Computed values

Mg9Si5 (P63/m) was studied in AM05 (remark: doubtful: it includes the strain energy of another functional's geometry), where its formation energy per atom equals -0.1 eV per atom.
Within r2SCAN+D3(BJ), NbSnS2Se2 (#2) is found to have a D(E) averaged from about 0.4 eV below to about 0.4 eV above E_F of 0.363 states/eV per atom.
Within N12-SX, Bi2S2Se (#166) is found to have an electron effective mass m* of 0.21 m0.
Within BEEF-vdW, substitutional Sn on the As site (SnAs) (site 1 of 2) in InGa5P3As3 (#25) (1/6 substitution) is found to have a calculated gap between the highest occupied and lowest unoccupied levels of 0.000 eV.